First-principles data

[r²SCAN] trigonal Pd2Al3 (P-3m1), freestanding [2-1-10]-oriented nanowire, 0.49 nm in diameter,, 5 atoms per repeat, as Al3Pd2 (remark: partly reconstructed from the ideal cut): mean change in bond length on relaxing from the ideal cut = -1.9 %, largest distance between nuclei across the wire = 3.6 Å
[r2SCAN+rVV10] unsupported 8-cation-layer (101) slab cleaved from ferroelectric o-Hf0.5Zr0.5O2 (Pca21), polar axis c, Hf and Zr in alternate planes, at +1.5% biaxial strain, with 1 × (OH⁻ added on the positive face and H⁺ added on the negative face) per 38 Å² cell (remark: not checked against measurements): effective coordination number in cation layer 7 (counted from the polarization's positive face) = 6.5, effective coordination number in cation layer 8 (counted from the polarization's positive face) = 4.9
[PBEsol on rescaled r2SCAN geometries] cubic CoSi (P213), B at a vacancy trap on the Co sublattice, B next to 3 Co and 4 Si, including the vacancy's formation, B taken from α-rhombohedral B, removed Co referred to the pure element (remark: not checked against measurements): solution energy (without zero-point energy) = 3.85 eV
[PBEsol on r2SCAN geometries] rearranged form of amorphous InGaZnO4 with OH, then modified (OH replaced by F: 6.9 per nm²), recoil ejection of GaF from the surface, kick along the outward normal to the group GaF as a whole with ligands that it shared with its neighbours, which has 3 Ga-O, 1 Ga-F and 1 F-In bonds to the surface and whose Ga lies 1.70 Å below the highest atom, 1.16 nm² cell at 0 K (remark: not checked against measurements; a learned potential made the glass): frozen-atom removal energy (to take neutral GaF far away with every atom frozen) = 9.05 eV
[r²SCAN] P21/c monoclinic phase of Hf0.5Zr0.5O2 with Mg dopants on 6.25% of cation sites and Nb co-dopants on 12.5%, stress-free, one quasi-random Hf13Zr13Nb4Mg2O64 cell: mean static permittivity (at fixed strain) = 20.2, lowest principal static permittivity (at fixed strain) = 16.6, middle principal static permittivity (at fixed strain) = 20.9, highest principal static permittivity (at fixed strain) = 23.1
[rev-vdW-DF2] OH-terminated α-cristobalite SiO2(101) with 4.9 single Si-OH groups per nm², band of the Si-O stretch of OH bonded to Si (one mode per cell) at the reacting site after the step O-H* + RuCp2 → O-Ru(C5H5)* + CpH, 1.6 nm² cell (remark: the product may have lower forms): mean length of the stretching bonds = 1.641 Å
[r2SCAN+rVV10] amorphous SiOₓ with x = 1.5 (modelled as Si44O66), reaction Si-Si + HCl → Si-Cl + H-Si of one molecule with one Si-Si bond, at one 2.37 Å bond picked as typical, with the attacked Si bonded to 3 O and 1 Si, and the leaving Si to 2 O and 2 Si at angles of 99°, 109° and 117° to the bond (remark: not checked against measurements; the glass is a bond-switching model): energy of the molecule beside the bond before it reacts (relative to the free gas and the empty glass) = 0.80 eV
[r2SCAN on r2SCAN+rVV10 geometries] clean cubic TaN(100) in a distorted geometry, surface N atom (bonded to 4 Ta, and to Zr of the adsorbate; 0.3 Å above the adsorbate-free surface's top heavy atom) beside intact adsorbed ZrCp(NMe2)3, coverage 0.65 per nm² (remark: the thin slab distorts; the surface is metastable, as it has a lower form): Bader charge of N (ground state) = -1.66 e, Bader charge of N (with the core hole, counting its charge) = -1.41 e
[rev-vdW-DF2] CH3O adsorbed on Mo(110) precovered with 4.5 N(CH3)2 per nm², 1.12 nm² cell (remark: the layer rearranges into a higher form than its reference, and a lower one may exist): shortest bond from adsorbate O to surface Mo = 2.12 Å, C-H bond length within the adsorbate = 1.10 Å, C-O bond length within the adsorbate = 1.43 Å
[r2SCAN with half a core hole] amorphous multicomponent oxide with In, Ga and Zn cations in a mole ratio of 3:1:1, O atom (neighbours Ga at 1.82 Å (which has 5 O), Zn at 1.95 Å (5 O), In at 2.21 Å (6 O)), defect-free, quenched sample 7, 1 eV broadening, energy scale calibrated to ZnO's measured peak (remark: not checked against measurements; a learned potential made the glass): peak cross-section of the O K-edge absorption (1st of 3 peaks) = 1.32 Mb, peak cross-section of the O K-edge absorption (2nd of 3 peaks) = 0.76 Mb, peak cross-section of the O K-edge absorption (3rd of 3 peaks) = 0.77 Mb
[HSE] orthorhombic perovskite PbZrO3 (Pbam), Ru incorporated on the Zr sublattice (RuZr): emission width at 300 K (hole capture at charge -1) = 0.61 eV
[BEEF-vdW on rev-vdW-DF2 geometries] clean Al(111), ordered monolayer of the alkyne C14H26 (R-C≡CH → RCC* + ½ H2, R = dodecyl), 4.15 molecules per nm², 2 per cell (remark: this kind of calculation missed its lab check; such changes were mostly too negative; a thicker slab binds a little more weakly): change in work function on coating = -1.32 eV
[HSE] rhombohedral LaAlO3, complex formed by Mg incorporated on the Al sublattice and Ca incorporated on the La sublattice (MgAl–CaLa), in its lowest form at each charge (remark: rough, as the host's stress is far from linear; the pair may not be bound; not checked against measurements): change in formation energy at a hydrostatic volume change of -1.5% (charge -2, Fermi level at the valence band top) = 113 meV, change in formation energy at a hydrostatic volume change of +1.5% (charge -2, Fermi level at the valence band top) = -116 meV, change in formation energy at +2% biaxial strain in the (001) plane (charge -2, Fermi level at the valence band top) = -441 meV, change in formation energy at -1% strain under uniaxial stress along [100] in the most favourable orientation (charge -2, Fermi level at the valence band top) = -128 meV, change in formation energy at +1% strain under uniaxial stress along [100] in the most favourable orientation (charge -2, Fermi level at the valence band top) = -94 meV
[r²SCAN] amorphous Ga-Zn-O with Ga:Zn = 2:1, Zn atom (bonded to 4 O; 3.30 Å from the defect) at an O vacancy holding two H (charge 0; as two H on metals; the missing O was bonded to 2 Ga and 1 Zn; nearest metals Ga at 2.0 Å, Zn at 2.0 Å, Ga at 2.3 Å, Ga at 3.2 Å and Ga at 3.2 Å) (remark: such values missed their lab check; a learned potential made the glass): quadrupole coupling C_Q of ⁶⁷Zn = -21.0 MHz, field-gradient asymmetry η = 0.66
[HISS] rutile GeO2, Mn incorporated on the Ge sublattice (MnGe), net spin 3 μB at charge 0 and 4 μB at charge -1: mass-weighted displacement ΔQ between the charge states (0/-1) = 1.33 amu^½ Å, largest displacement of an atom between the charge states (0/-1) = 0.14 Å
[rev-vdW-DF2] reaction Cu(hfac)(cod)* → Cu(CF3C(O)CC(CF3)O)(cod)* + H* on Al-terminated θ-CuAl2(001) precovered with 1.6 CH3CH(CH2)CH3 per nm², 1.83 nm² cell, cod: 1,5-cyclooctadiene, hfac: hexafluoroacetylacetonate (remark: this method missed its lab check on clean surfaces' barriers; the surface itself rearranges; an adsorbed state may be short-lived; it may split as it lands; the layer has a lower arrangement that the search missed; the layer rearranges into a lower form than its reference): activation barrier from the adsorbed reactant = 2.14 eV
[HSE] CuAu-I ordered InGaAs2 (P-4m2), S on As's site next to a vacancy of Ga, an ordered alloy, in its lowest form at each charge (remark: it may have changed its form; not checked against measurements): change in formation energy at -2% biaxial strain in the (001) plane (charge 0) = -82 meV
[HSE] an O vacancy with added N near the interface of amorphous Al2O3 on ZnO(11-20), 0.5 Å into the ZnO from interface 1 (remark: one site in one model; the defect moves or rebonds away from this site; its depth differs with its charge): net spin moment (charge state +5) = 0.00 μB, length of the N atom's shortest bond, to O (charge state +5) = 1.218 Å, intrinsic atomic orbital (IAO) charge of the N atom (charge state +5) = 0.22 e
[r2SCAN with semicore states] amorphous multicomponent oxide with In, Ga and Zn cations in a mole ratio of 2:1:3, O atom (bonded to 2 In, 1 Ga and 1 Zn at 1.88 to 2.38 Å), defect-free, quenched sample 7 (remark: such values missed their lab check; a learned potential made the glass): quadrupole coupling C_Q of ¹⁷O = 2.29 MHz
[r2SCAN+rVV10] I-covered ZrN(100) at a coverage of 1.2 I atoms/nm², starting from the clean surface, reaction HI(g) → I(surface) + 1/2 H2(g), 0.84 nm² cell (remark: not checked against measurements): mean reaction energy (from zero up to this coverage) = -2.77 eV
[r²SCAN] MgO (Fm-3m), Ga on Mg's site next to Li on Mg's site, charge 0 (remark: such values missed their lab check): initial-state O 1s binding-energy shift from the perfect crystal (mean over 2 atoms 1.5 Å from the defect's centre) = 0.30 eV, initial-state O 1s binding-energy shift from the perfect crystal (mean over 2 atoms 2.6 Å from the defect's centre, the lower in value of 2 sorts there) = -0.43 eV, initial-state O 1s binding-energy shift from the perfect crystal (mean over 2 atoms 2.6 Å from the defect's centre, the higher in value of 2 sorts there) = 0.60 eV, initial-state O 1s binding-energy shift from the perfect crystal (mean over 2 atoms 3.3 Å from the defect's centre, the lower in value of 2 sorts there) = -0.42 eV, initial-state O 1s binding-energy shift from the perfect crystal (mean over 2 atoms 3.3 Å from the defect's centre, the higher in value of 2 sorts there) = 0.54 eV
[rev-vdW-DF2] (0001) face of beta-Si3N4 carrying 6.0 NH2 sites and 6.0 NH sites per nm², band of the rock of NH2 bonded to Si (mixed with the bend of CH bonded to two C and Ru; 2 modes per cell) at the reacting site after the step N-H* + Ru(EtCp)(dmpd) → N-Ru(EtCp)* + Hdmpd (dmpd = 2,4-dimethylpentadienyl), 1.5 nm² cell (remark: such values missed their lab check in r2SCAN+rVV10; the product may have lower forms): harmonic wavenumber (intensity-weighted mean) = 890 cm-1
[RPBE on rescaled r2SCAN geometries] HfB2 (P6/mmm), O trapped at a vacancy of B, O next to 1 B, including the vacancy's formation, O taken from O2 gas, removed B referred to the pure element (remark: not checked against measurements): solution energy (without zero-point energy) = 2.15 eV, solution energy (with zero-point energy from r2SCAN) = 2.19 eV
[HSE06 on r2SCAN geometries] β-Ga2O3 (C2/m) with As on 8.33% of the Ga sites (3.2×10²¹ cm⁻³), periodic array of neutral dopants, site beside 6 O, at the undoped r2SCAN lattice, site symmetry m, no spin-orbit coupling (remark: not checked against measurements): band velocity relative to the undoped band's (corrected for the array's band folding, conduction band, at the level that one electron per dopant would reach) = 0.93, spectral weight kept by the unfolded band (conduction band, at the level that one electron per dopant would reach) = 79 %, share of the band on As (conduction band, at the level that one electron per dopant would reach) = 4.7 %, share of the band on the replaced atom before doping (conduction band, at the level that one electron per dopant would reach) = 4.1 %